DFT results

[PBEsol on r2SCAN geometries] added Mg atom in a-Ta₇₅Si₂₅, relaxed from the largest voids, mean over sites (remark: not checked against measurements; a learned potential made the glass): incorporation energy with respect to bulk Mg = 2.44 eV
[r2SCAN] 4H-SiC in P6₃mc, no. 186, substitutional vanadium impurity at the Si site next to F at an interstitial site, in its lowest form at each charge (remark: not checked against measurements): algebraically smallest eigenvalue of Pij, the elastic dipole tensor, in the 0 charge state (positive if the crystal expands) = 14.2 eV, intermediate eigenvalue of the elastic dipole tensor in charge state 0 (positive for lattice expansion) = 14.9 eV, maximum eigenvalue of the elastic dipole tensor Pij for q = 0 (positive = expansive) = 16.6 eV
[transition-state theory on PBEsol] single Rh atom adsorbed on Pd(100) (remark: the same calculation in r2SCAN+rVV10 missed its lab check on barriers): hopping rate per path in the easiest direction at 25 °C = 7.4e-07 s⁻¹, hopping rate per path in the easiest direction at 100 °C = 0.0041 s⁻¹, hopping rate per path in the easiest direction at 250 °C = 77 s⁻¹, hopping rate per path in the easiest direction at 400 °C = 18000 s⁻¹
[HISS + one-dimensional multiphonon theory with HSE06 coupling] beta-Si₃N₄ in P6₃/m, no. 176, Ge–Ge defect pair (Ge_Si–Ge_Si), net spin 1 μB at charge -1 and 0 μB at charge -2, in a metastable form at charge -1 (remark: it has rearranged away from the named sites; one charge is never the lowest (negative U); such values missed their lab check badly, and real capture can be far faster): direct non-radiative multiphonon capture cross-section for electrons at 300 K, defect initially in charge state -1 = 8.6e-20 cm²
[LAK on r2SCAN geometries] amorphous Ga-Zn oxide (Ga:Zn = 5:1), Ga atom (bonded to 5 O; 3.81 Å from the defect) at an O vacancy with one H 2.4 Å away (charge -1; as H on metal; the missing O was bonded to 3 Ga; the metals nearest to the vacant site are Ga at 1.5 Å, Ga at 1.7 Å, Ga at 2.1 Å, Ga at 3.1 Å and Zn at 3.4 Å) (remark: such values missed their lab check; a learned potential made the glass; metals trap two of the electrons): C_Q(⁷¹Ga) = -19.6 MHz
[r2SCAN ΔSCF on r2SCAN+rVV10 geometries] hydroxylated (1̄11) surface of monoclinic ZrO₂ with 4.5 bridging OH groups per nm², surface Zr atom (bonded to 6 O, and to O of the adsorbate; 1.3 Å below the adsorbate-free surface's top heavy atom) beside the adsorbed product of the step O-Hf(NEtMe)3* + H2O → O-Hf(NEtMe)2(OH)* + HNEtMe (earlier: Hf(NEtMe)4 binds at O-H and loses NEtMe as HNEtMe), coverage 0.75 per nm² (remark: its lab check passed, but had no case like this; its calibration, in a metal, may not carry over; the product may have lower forms; less sure, as electrons probably drifted into a level that the hole pulls down; less sure for a transition metal in a compound): Zr 3d5/2 core ionization energy (relative to the vacuum level of the surface with no adsorbate, calibrated using one experimental peak) = 186.39 eV
[rev-vdW-DF2] reaction Ir(EtCp)(chd)* → Ir(EtCp)* + chd* on Ir(211), chd: 1,3-cyclohexadiene (remark: this method missed its lab check; an adsorbate's ring lies on the surface, and has nearly left its metal; no saddle was found on the path): top of the proposed energy profile, referenced to the adsorbed reactant = 0.78 eV
[r2SCAN+rVV10] InGaZnO₄ (amorphous, bare surface), reaction SiH(NMe2)3 → SiH(NMe2)2* + NMe2* (dissociative adsorption), 1.16 nm² cell (remark: one patch of a glass that a learned potential made): energy of the slab's highest occupied state with respect to vacuum prior to reaction = -7.24 eV, lowest unoccupied eigenvalue of the slab prior to the step (E_vac = 0) = -5.32 eV, outward dipole moment of the cell at the transition state relative to the unreacted surface = 0.78 e Å
[r2SCAN] amorphous indium zinc oxide with an atomic In:Zn ratio of 1:5, O atom (bonded to 1 In and 3 Zn; 3.15 Å from the defect) at an O vacancy with one H 2.7 Å away (charge -1; as H on metal; the missing O was bonded to 4 Zn; the metals nearest to the vacant site are Zn at 1.6 Å, Zn at 1.7 Å, Zn at 1.7 Å, Zn at 2.8 Å and Zn at 3.1 Å) (remark: not checked against measurements; a learned potential made the glass; metals trap two of the electrons, and in HSE06 such forms are almost never as stable as charge +1; without the cell's charged background, about 0.2 eV higher per unit of positive charge; with the core hole its sign may differ): initial-state O 1s core-level binding energy shift relative to the O average in the defect-free film = -0.19 eV, O 1s binding energy shift in the initial-state approximation, relative to the same atom without the defect = -0.10 eV
[r2SCAN] amorphous In-Ga-Zn oxide (In:Ga:Zn = 2:1:2), In atom (neighbours O at 2.05, 2.17, 2.17 and 2.28 Å; H at 1.77 Å; nearest metal Zn at 2.99 Å; 1.77 Å from the defect) at an O vacancy with one H 2.2 Å away (charge -1; as H on metal; the missing O was bonded to 3 In and 1 Ga; the metals nearest to the vacant site are Ga at 1.6 Å, In at 2.2 Å, In at 2.5 Å, In at 2.5 Å and Ga at 3.4 Å) (remark: such values missed their lab check, which had only other elements; a learned potential made the glass; it may ionize in a larger cell; metals trap two of the electrons, and in HSE06 such forms are almost never as stable as charge +1; the sign means little, as η is near 1): C_Q(¹¹⁵In) = -195 MHz, electric-field-gradient (EFG) asymmetry η = 0.97
[rev-vdW-DF2] the reaction SiI* → I* + Si* on Si/Ti-terminated Ti5Si3(0001) (remark: the program warned about an electronic state; the saddle is mainly another motion than the bond's breaking): r(Si···I) of the scissile bond in the transition structure = 2.84 Å, imaginary frequency of the transition state (magnitude, rigid slab) = 59 cm⁻¹, net charge on the adsorbate at the saddle point (Bader partitioning) = -0.63 e, zero-point vibrational energy correction to the forward reaction barrier = -0.01 eV
[r2SCAN on HSE06 geometries] monoclinic HfO₂ in P2₁/c, no. 14, S–Zr defect pair (S_O–Zr_Hf), charge +1, spin 1/2, on the O site with 3 Hf at a mean 2.08 Å, about C1 symmetry, nucleus: O with 3 Hf at 2.16 to 2.27 Å and 1 Zr at 2.23 Å, 2.82 Å from the atom with the most spin (remark: this charge is never the stable one; in a test radical the isotropic part was over 25% off the all-electron value): isotropic ¹⁷O hyperfine constant A_iso = -19.8 MHz, electron–nuclear dipolar coupling constant T for ¹⁷O (A∥ = A_iso + 2T) = -8.34 MHz
[HSE06] bixbyite In₂O₃, Zn–Zn defect pair (Zn_In–Zn_In), charge -1, spin 1/2, on the In site with 6 O at a mean 2.18 Å and the In site with 6 O at a mean 2.19 Å, about C1 symmetry, nucleus: Zn with 6 O at 2.07 to 2.25 Å, part of the defect, 2.07 Å from the atom with the most spin (remark: this charge is never the stable one): local spin population from Voronoi analysis = 0.002 electrons, PAW-sphere s spin population of the atom = -0.006 electrons, PAW-sphere p spin population of the atom = -0.004 electrons, Nd↑ − Nd↓ in the atom's PAW sphere = 0.014 electrons
[rev-vdW-DF2] Cl atom adsorbed on the mixed Al/Co-terminated CoAl(110) surface with 6.6 Cl/nm² preadsorbed, 0.91 nm² cell: shortest interfacial Cl–Co bond, adsorbate Cl to surface Co = 2.34 Å, shortest interfacial Cl–Al bond, adsorbate Cl to surface Al = 2.50 Å
[r2SCAN+rVV10 on rescaled r2SCAN geometries] RuO2 in P42/mnm, Cl trapped at a vacancy of O (remark: not checked against measurements; run without spin, though r2SCAN would give the crystal moments): log₁₀ cv for 50% Cl trapping at 100 °C (cv in vacancies per host atom) = -87.2, log₁₀ cv for 50% Cl trapping at 400 °C (cv in vacancies per host atom) = -48.3, log₁₀ cv for 50% Cl trapping at 800 °C (cv in vacancies per host atom) = -30.2
[PBE0-D3(BJ)//ωB97X-D3(BJ)] the gas-phase ion-pair formation e⁻ + Zr(NMe2) → Zr⁻ + NMe2⁺ (rearranged) + e⁻ (remark: not checked against measurements; a ground state's spin is unsure; an atom's spin-orbit lowering may be too small): thermodynamic energy threshold E_thr at 0 K = 8.79 eV
[optB88-vdW on rev-vdW-DF2 geometries] clean Ta(110), ordered monolayer of the alkyne C10H18 (R-C≡CH → RCC* + ½ H2, R = octyl), 4.35 molecules per nm², 1 per cell (remark: not checked against measurements): reaction energy per molecule relative to the uncoated surface and gas-phase molecules (negative = favorable) = -4.66 eV
[r2SCAN+rVV10] unpassivated clean GaAs(110) surface, reaction CCl4(g) → CCl3* + Cl* (dissociative adsorption; CCl3 goes to the As atom and Cl to the Ga atom) at two top atoms that face each other across a trough (bare Ga and bare As), 1.35 nm² cell: d(C-As) of the new bond, product = 2.04 Å, d(Cl-Ga) of the new bond, product = 2.21 Å
[r2SCAN+rVV10] alpha-cristobalite SiO₂ (101) surface carrying 4.9 × 10¹⁴ single silanols/cm², band of the bend of OH bonded to Si (mixed with the Si-O stretch of OH bonded to Si; motion of the slab's own bonds; 2 modes per cell) at the reacting site before the step O-HfI3* + H → O-HfI2* + HI (earlier: HfI4 binds at O-H and loses I as HI), 1.6 nm² cell (remark: such values missed their lab check in r2SCAN+rVV10; less sure, as it couples to atoms that were held): intensity-weighted centroid of the harmonic frequencies = 870 cm⁻¹
[PBEsol] Ge(100)-(2×1), with one H on each dimer atom, band of the bend of GeH bonded to three Ge (6 modes per cell) at the reacting site after the step Ge-H* + Hf(NMe2)4 → Ge-Hf(NMe2)3* + HNMe2, 1.3 nm² cell (remark: not checked against measurements; the product may have lower forms): IR band intensity per simulation cell (electric field along the surface normal) = 0.9 km/mol
[r2SCAN] interstitial H at the asymmetric 52.2° grain boundary (3 -4 0)/(2 -11 10) (Σ75) in bcc Mo, site ranked 190 of 210 from the most stable by a learned potential, 0.67 solute atoms per nm² (remark: not checked against measurements): binding energy relative to the solute's most stable bulk Mo site, negative when bound = -0.07 eV
[ωB97M-V//ωB97X-D3(BJ)] the gas-phase dissociative ionization e⁻ + V(NtBu)F3 → V(NtBu)F2 + F⁺ + 2 e⁻ (remark: not checked against measurements; the double hybrid and the other functionals disagree): thermodynamic energy threshold E_thr at 0 K = 22.32 eV
[PBEsol] cubic Al₃Sc in Pm3̄m, no. 221, random distribution of interstitial fluorine, 2.9 per 100 lattice sites (remark: the interstitials may not be on their most stable site): RMS atomic displacement from lattice sites = 0.10 Å, largest eigenvalue of the strain tensor relative to the volume-matched perfect crystal, in any cell, accurate to within 2 points = 0.2 %, average number of Al neighbors per interstitial atom = 2
[B3LYP-D4/C-PCM] first transition state for oxidising the Si-Si bond of the cluster SiH(SiH₃)₂-SiH₃ (modelling silicon) with HO₂⁻ in water, 1 further explicit water, etchant at 1 mol/L, multistep oxidation; at this point: Si-O forms: Si–Si distance to the leaving group = 2.330 Å, imaginary frequency magnitude = 58 cm⁻¹
[PBEsol] antipolar Hf₀.₅Zr₀.₅O₂, orthorhombic, SG 61 (Pbca), clamped to the polar phase's (011) plane at 0% biaxial strain, in its own lowest orientation, one quasi-random Hf16Zr16O64 cell (remark: not checked against measurements): calculated band-gap energy = 4.0 eV
[LAK on r2SCAN geometries] amorphous indium zinc oxide with an atomic In:Zn ratio of 1:2, O atom (bonded to 3 In; 2.98 Å from the defect) at an O vacancy holding one H (charge +1; as H on metal; the missing O was bonded to 2 In and 2 Zn; nearest metals Zn at 1.9 Å, In at 2.3 Å, Zn at 2.6 Å, In at 2.7 Å and Zn at 3.1 Å) (remark: such values missed their lab check; a learned potential made the glass): ¹⁷O QCC (C_Q) = 4.21 MHz
[HSE06 ΔSCF on r2SCAN+rVV10 geometries] bare (101̄0) facet of hexagonal wurtzite ZnO, surface Zn atom (bonded to 4 O; 1.1 Å below the adsorbate-free surface's top heavy atom) beside the adsorbed product of the step AlMe2* → AlMe* + Me* (earlier: AlMe3 monomer dissociates at its bond to Me), coverage 0.75 per nm² (remark: its lab check passed, but had no case like this; its calibration, in a metal, may not carry over; the product may have lower forms): Zn 2p3/2 core ionization energy (relative to the vacuum level of the surface with no adsorbate, calibrated using one experimental peak) = 1026.53 eV
[r2SCAN on r2SCAN+rVV10 geometries] As₂Se₃ (amorphous), one NO molecule, at one cell's lowest site, centred 2.8 Å from the nearest atom of the undisturbed glass, closest contact N to Se 2.75 Å (remark: not checked against measurements; a learned potential made the glass; the search can miss sites where the gas takes an electron or reacts): gas insertion energy E_ins (w.r.t. the free gas, negative for binding) = -0.10 eV
[HSE06] cubic Y2O3 in Ia-3, Al on Y's site next to Ge on Y's site, charge 0, spin 1/2, on the Y site with 6 O at a mean 2.28 Å and the Y site with 6 O at a mean 2.28 Å, about C1 symmetry, nucleus: O with 3 Y at 2.17 to 2.25 Å, 2.58 Å from the atom with the most spin (remark: this charge is never the stable one): ¹⁷O A-tensor eigenvalue of smallest magnitude = -31.5 MHz, principal component of A(¹⁷O) with the second-largest magnitude = -31.5 MHz, largest-magnitude principal value of the ¹⁷O hyperfine tensor = -61.1 MHz, core correction A1c to the ¹⁷O Fermi-contact hyperfine coupling = 7.73 MHz
[r2SCAN] Hf-site Sc near the a-HfO₂/a-InGaZn₄O₇ interface, 0.7 Å into the amorphous HfO2 from interface 1, at a site bonded to 5 O (remark: one site in one model; involves a charge at which the stack's own anions bond to each other; the same calculation in HSE06 missed its lab check): U_eff = E(q+1) + E(q−1) − 2E(q) at q = 0 = 0.17 eV
[r2SCAN+rVV10] clean Co(0001), Cl atom (in Cl3Ti; bonded to Ti, and to Co of the surface; one of 3 alike) of the adsorbed product of the step TiCl4 → TiCl3* + Cl*, coverage 1.19 per nm² (remark: the product may have lower forms): d_Cl-Ti = 2.29 Å, Cl–Co(surf) bond length = 2.49 Å, Δz above the uppermost heavy atom of the adsorbate-free surface = 2.6 Å
[PBEsol on r2SCAN geometries] added Nb atom in a-Ta₃₉Al₁₄N₄₇, relaxed from the largest voids, mean over sites (remark: the same calculation in r2SCAN missed its lab check; a learned potential made the glass; single hops understate the barrier to diffusion): migration barrier of the lowest-energy single hop, relative to its starting site = 1.82 eV, E_sol at the saddle point of the easiest hop, referenced to bulk Nb = 2.45 eV